Computed values

crystal & space group & case & functional & remark & highest Γ-point phonon frequency [cm^-1] \\
\hline
Cu3Al2GaSe6 & C2 & - & PET-OMat-S+D3(BJ) (machine-learned potential) & without LO-TO splitting & 359 \\
Au6InAl & P4/mmm & - & r²SCAN & without LO-TO splitting & 186 \\
Li$_2$CdSiSe$_4$ & No. 31 & - & MACE-MPA-0+D3(BJ) (machine-learned potential) & without LO-TO splitting & 429 \\
RuAs4 & C2221 & - & PBEsol & without LO-TO splitting & 299 \\
K2CuAgHf2Te6 & Amm2 & - & SevenNet-0 (machine-learned potential) & without LO-TO splitting & 138 \\
PdAu$_2$InBi & No. 156 & - & MACE-MPA-0 (machine-learned potential) & without LO-TO splitting & 161 \\
MgHg$_2$Be$_2$S$_5$ & No. 119 & - & PBEsol & without LO-TO splitting & 550 \\
Cu6SiO8 & F-43m & - & SevenNet-0 (machine-learned potential) & without LO-TO splitting & 795 \\
Cs$_4$Au$_2$PAs & No. 38 & - & PET-OMat-S+D3(BJ) (machine-learned potential) & without LO-TO splitting & 289 \\
NaPbMnH$_6$ & No. 216 & - & BEEF-vdW & without LO-TO splitting & 1650 \\
BaPbAu$_2$As$_2$ & No. 164 & - & PET-OMat-S (machine-learned potential) & without LO-TO splitting & 140 \\
Hf$_2$Ni$_4$ZnAl & No. 164 & - & HSE06 & without LO-TO splitting & 356 \\
Li$_4$AlGa$_3$O$_8$ & No. 1 & - & MACE-MPA-0 (machine-learned potential) & without LO-TO splitting & 732 \\
Al2SbAs & R-3m & - & PBEsol & without LO-TO splitting & 383 \\
LaCu4Sn2 & I4/mcm & - & r²SCAN & without LO-TO splitting & 225 \\
CdZn$_3$S$_3$Te & No. 160 & - & N12 & without LO-TO splitting & 288 \\
Sr2SiCN4 & C2/m & -2.4% biaxial strain in the (001) plane, other dimensions held & PBEsol & without LO-TO splitting & 2041 \\
Co$_2$AgCu & No. 99 & - & EAM (force field) & without LO-TO splitting & 271 \\
InY2Pd3 & P4/mmm & - & PBEsol & without LO-TO splitting & 177 \\
TaPd3 & Pmmn & - & HISS & without LO-TO splitting & 236 \\
C$_{28}$H$_{20}$F$_4$N$_6$ & No. 11 & at a pressure of 1.5 GPa & PET-OMAD-S+D3(BJ) (machine-learned potential) & without LO-TO splitting & 3286 \\
NbInF3 & Pm-3m & - & PBEsol & without LO-TO splitting & 420 \\
InFeIr2 & Fm-3m & - & SOGGA & without LO-TO splitting & 212 \\
Mg$_5$TeSe$_4$ & No. 71 & - & MACE-MPA-0 (machine-learned potential) & without LO-TO splitting & 292 \\
C$_{22}$H$_{24}$Se$_4$ & No. 2 & - & r2SCAN+D3(BJ) & without LO-TO splitting & 3201 \\
ZrPd$_2$RuSi$_4$ & No. 6 & - & MACE-MPA-0 (machine-learned potential) & without LO-TO splitting & 389 \\
Ba$_3$SrGe$_2$O$_8$ & No. 38 & - & rigid-ion Morse (force field) & without LO-TO splitting & 791 \\
La$_3$ZrIr$_2$Rh$_2$ & No. 99 & - & PET-OMAD-S (machine-learned potential) & without LO-TO splitting & 196 \\
Ta3Co2 & I4/mmm & - & MACE-MPA-0 (machine-learned potential) & without LO-TO splitting & 167 \\
Sc$_4$CdCu$_2$Zn & No. 166 & - & PET-MAD-S 1.6 (machine-learned potential) & without LO-TO splitting & 231 \\
SrCaPd$_2$Sn$_4$Si$_2$ & No. 5 & - & PET-OMAD-S (machine-learned potential) & doubtful: it relaxed to a cell whose proportions differ from the given one's by over 8%; without LO-TO splitting & 320 \\
Mg$_3$LaZr$_2$ & No. 123 & - & SevenNet-l3i5 (machine-learned potential) & without LO-TO splitting & 287 \\